formula & symmetry & system & method & result \\
\hline
Ta2Se & P4/nmm & -2.4% uniaxial strain along [110] & HSE06+D3(BJ) & density of electronic states g(E) within roughly 0.2 eV on either side of the Fermi level 0.388 states/eV per atom; elastic strain energy 11.45 meV atom⁻¹; uniaxial stress σ (positive in tension) -9.163 GPa \\
Pt3Au2Cu & P-3m1, no. 164 & under uniaxial strain of -1.5% in the [1-100] direction, other dimensions fixed & r2SCAN+SOC & density of electronic states g(E) within roughly 0.2 eV on either side of the Fermi level 0.479 states/eV per atom \\
In4AlAs3Sb2 & R3m, no. 160 & - & r2SCAN+rVV10+SOC & density of electronic states g(E) within roughly 0.2 eV on either side of the Fermi level 0.018 states/eV per atom \\
ZrNi2Si2 & I4/mmm, no. 139 & - & OFR2 & density of electronic states g(E) within roughly 0.2 eV on either side of the Fermi level 0.577 states/eV per atom \\
MgSrRh4 & F-43m, no. 216 & - & WC & density of electronic states g(E) within roughly 0.2 eV on either side of the Fermi level 1.148 states/eV per atom \\
Hf2NbC3 & P-3m1, no. 164 & uniaxially strained by -0.8% along [0001] & PBEsol & density of electronic states g(E) within roughly 0.2 eV on either side of the Fermi level 0.265 states/eV per atom; elastic strain energy 1.057 meV atom⁻¹; uniaxial stress σ (positive in tension) -3.683 GPa \\
CaZn2P & Cm & on the lattice of CaAu2P & HISS & density of electronic states g(E) within roughly 0.2 eV on either side of the Fermi level 0.303 states/eV per atom; average electron speed at the Fermi level 6.453 10⁵ m/s \\
Zr3Pt2LiZn3 & P-62m, no. 189 & - & r2SCAN & density of electronic states g(E) within roughly 0.2 eV on either side of the Fermi level 0.515 states/eV per atom \\
Sr2MgAg & P4mm, no. 99 & - & OFR2 & density of electronic states g(E) within roughly 0.2 eV on either side of the Fermi level 0.558 states/eV per atom; average electron speed at the Fermi level 4.790 10⁵ m/s \\
Zr2CuB2 & Cmmm & - & HSE12s & density of electronic states g(E) within roughly 0.2 eV on either side of the Fermi level 0.396 states/eV per atom \\
BaGa2Si2 & P-3m1 & on the lattice of BaAl2Si2 & LDA & density of electronic states g(E) within roughly 0.2 eV on either side of the Fermi level 0.253 states/eV per atom \\
NbV2Pd3 & P4/mmm, no. 123 & - & PBEsol & density of electronic states g(E) within roughly 0.2 eV on either side of the Fermi level 0.882 states/eV per atom; isotropic shear modulus μ (Hill approximation) 97.26 GPa; polycrystalline Young's modulus (Hill) 254.0 GPa; second-order elastic constant C11 422.3 GPa; second-order elastic constant C12 80.87 GPa; second-order elastic constant C13 149.3 GPa \\